First-principles data

ordered Mg$_{0.125}$Zn$_{0.875}$O(21$\bar{3}$0) surface in P3m1, top layer half a layer of Zn$_{2}$O$_{2}$, then half a layer of Zn$_{2}$O$_{2}$, half a layer of Zn$_{2}$O$_{2}$, MgO (out of MgZnO$_{2}$) and Zn$_{2}$O$_{2}$, from the bulk band edges by HSE06 hybrid DFT -> IP 7.07 eV
CrSbP$_{2}$O$_{8}$(10$\bar{1}$) surface in P2$_{1}$/m, top layer O, then 2 O, from the bulk band edges by HSE06 hybrid DFT -> IP 8.08 eV
Fe2Mo3O12 in Pbcn, (100) surface, ending in O over O and MoO, from the bulk band edges by HSE06 hybrid DFT -> IP 9.39 eV
SrBi2O6 in P63/mcm, (0001) surface, ending in half a plane of Sr over 3 O, from the bulk band edges by HSE06 hybrid DFT -> IP 6.27 eV
Ba3Hf2TiO9 in P-3m1, (10-12) surface, ending in half a plane of O over Ba3Hf2TiO3, from the bulk band edges by HSE06 hybrid DFT -> IP 5.77 eV
cubic perovskite MnKF$_{3}$(100) surface in Pm$\bar{3}$m, top layer KF, then MnF$_{2}$, from the bulk band edges by r2SCAN+U -> IP 4.50 eV
MoZnBa$_{2}$O$_{6}$(100) surface in Fm$\bar{3}$m, top layer O, then 2 Ba, from the bulk band edges by r2SCAN meta-GGA -> IP 4.06 eV
AuCuF$_{5}$(010) surface in P$\bar{1}$, top layer half a layer of Au, then F, from the bulk band edges by r2SCAN meta-GGA -> IP 7.61 eV
SrFe3(PO4)3 in Imma, (011) surface, ending in Sr over 2 O, half a plane of Fe, O and 2 P, from the bulk band edges by r2SCAN+U -> IP 4.18 eV
Cr$_{2}$Bi$_{6}$O$_{15}$(100) surface in Ccc2, top layer half a layer of O, then O and O, from the bulk band edges by HSE06 hybrid DFT -> IP 7.42 eV
SnIn$_{2}$MnO$_{6}$(11$\bar{2}$0) surface in R3, top layer O, then O, O and MnIn$_{2}$Sn, from the bulk band edges by r2SCAN+U -> IP 6.23 eV
PdSi$_{3}$P$_{4}$(110) surface in I$\bar{4}$2m, top layer Si$_{2}$P$_{2}$, then PdSiP$_{2}$, from the bulk band edges by r2SCAN meta-GGA -> IP 5.06 eV
Sn$_{2}$H$_{3}$CPO$_{3}$Cl$_{2}$(01$\bar{1}$) surface in P$\bar{1}$, top layer H (out of SnH), then HC (out of HCOCl), Sn, H, O, half a layer of P$_{2}$O$_{2}$, OCl (out of HCOCl), Cl, Sn (out of SnH) and SnH, from the bulk band edges by r2SCAN+rVV10 -> IP 5.58 eV
BPS$_{4}$(001) surface in I222, top layer 2 S, then BP, from the bulk band edges by r2SCAN+rVV10 -> IP 6.11 eV
TmO$_{2}$H$_{2}$Cl(10$\bar{1}$) surface in P2$_{1}$/m, top layer O, then H, from the bulk band edges by HSE06 hybrid DFT (remark: 4f levels left out) -> IP 7.31 eV
Zr$_{2}$Ba$_{3}$O$_{7}$(112) surface in I4/mmm, top layer Ba (out of BaO), then O (out of BaO) and 2 O, from the bulk band edges by r2SCAN meta-GGA -> IP 4.26 eV